Computed values

yttrium (#194), 1/3[-1-123](11-22) slip
functional: r2SCAN
slip vector length: 6.796 Å

a-GaZnO (Ga:Zn = 1:2), O atom (bonded to 1 Ga and 2 Zn; 3.24 Å from the defect) at interstitial H (charge -1; as H on metal; nearest metals Zn at 1.6 Å, Zn at 1.8 Å, Zn at 2.8 Å, Zn at 3.2 Å and Ga at 3.3 Å)
functional: r2SCAN
remark: such values missed their lab check; a learned potential made the glass; usually not the lowest form at this charge; includes a lasting rearrangement of the glass
quadrupole coupling C_Q of ¹⁷O: 4.26 MHz
field-gradient asymmetry η: 0.85

freestanding (101)-oriented Hf0.5Zr0.5O2 thin film 8 cation layers thick, cut from the ferroelectric orthorhombic Pca2_1 phase, pristine surfaces, after in-plane lattice relaxation, polar axis [001], Hf and Zr occupying alternate planes, areas and face polarity assigned from the unrelaxed cut
functional: r2SCAN+rVV10
remark: this method missed its lab check; the film left that phase as it relaxed, and what it became depends on the search
change from the bulk in the spacing between cation layers 7 and 8 (counted from the polarization's positive face): -1.9 %

amorphous Al2O3 with 7.2×10¹⁴ OH/cm², MoF6 adsorbed on a full inhibitor layer of ethanol (bound by EtOH + OH* → C2H5O* + H2O; 5.4 per nm²), surface cell area 1.11 nm², p = 10 Pa
functional: transition-state theory on optB88-vdW//r2SCAN+rVV10
remark: not checked against measurements; one patch of a glass that a learned potential made; the adsorbed precursor has a lower state, perhaps behind a barrier; the slab has a lower form; with estimated vibrations
log10 of the equilibrium fractional coverage by the intact molecule, ignoring reactions (400 °C): -10.2

loss of one H atom from adsorbed CH3C(C)O to the Ru(10-15) surface, leaving CH2C(C)O* and H*
functional: RPBE//rev-vdW-DF2
activation barrier from the adsorbed reactant: 0.38 eV

interstitial Ca in a-SiCN:H with 39 at.% H, charge state q = +1, electron chemical potential at midgap, average over the cells' most stable sites
functional: PBEsol on r2SCAN geometries
remark: not checked against measurements; the glass is a bond-switching model; charge or spin leaves the guest in some cells; the glass settled further in some cells
solution energy (against bulk Ca): 0.13 eV
solution energy (against a free Ca atom): -1.97 eV

SiO2 on Ge(001), model's 2 Ge atoms bonded to three Ge and one O in the Ge in a stack
functional: PBEsol on HSE06 geometries
remark: atoms' shifts narrowly missed their lab check; one small model of the interface
mean initial-state Ge 2p binding-energy shift (relative to the mean line inside the Ge): 0.02 eV
lowest initial-state Ge 2p binding-energy shift (relative to the mean line inside the Ge): 0.02 eV
highest initial-state Ge 2p binding-energy shift (relative to the mean line inside the Ge): 0.03 eV

gas-phase ion-pair formation e⁻ + Cu(PMe3) → Cu⁻ + PMe3⁺ + e⁻
functional: CCSD(T)//ωB97X-D3(BJ)
remark: not checked against measurements
thermochemical threshold energy at 0 K: 7.56 eV

the gas-phase ion-pair formation e⁻ + InF3(C2H4) → InF2(C2H4)⁺ + F⁻ + e⁻
functional: B2GP-PLYP-D3(BJ)//ωB97X-D3(BJ)
remark: not checked against measurements
thermochemical threshold energy at 0 K: 9.02 eV

loss of one Br atom from adsorbed BBr3 to the W(110) surface, leaving BBr2* and Br*
functional: optB88-vdW//rev-vdW-DF2
remark: not checked against measurements
reaction energy (each species adsorbed separately): -2.68 eV

a-InZnO (In:Zn = 1:1), O atom (bonded to 3 In and 1 Zn; 3.35 Å from the defect) at interstitial H (charge +1; as a hydroxyl; nearest metals Zn at 2.4 Å, Zn at 2.6 Å, In at 2.6 Å, In at 2.8 Å and In at 3.0 Å)
functional: r2SCAN
remark: such values missed their lab check; a learned potential made the glass
quadrupole coupling C_Q of ¹⁷O: -1.27 MHz
field-gradient asymmetry η: 0.80

gas-phase reaction MoH2Cp2 + cyclo[OSiH2OSiH2] → MoH(OSiH2OSiH3)Cp2, second reactant: a molecular model of a siloxane ring of two Si; surface modeled: silica
functional: ωB97X-D3(BJ)
Mo-H distance (reacting bond in the first reactant): 1.67 Å
Mo-H Mayer bond order (reacting bond in the first reactant): 0.84
Hirshfeld charge on the Mo in the first reactant: 0.35 e
Si-O distance (reacting bond in the second reactant): 1.68 Å
Si-O Mayer bond order (reacting bond in the second reactant): 1.06
Hirshfeld charge on the Si at the reaction site in the second reactant: 0.5 e